First-principles data

We ran r2SCAN on a Zr3N4(11-20) slab (R-3m, no. 166) (3.4 Å thick film) and found that its calculated E_g^dir is 1.600 eV. In experiments on bulk Zr3N4 (cubic (c-Zr3N4), I-43d), the band gap is 1.6 eV.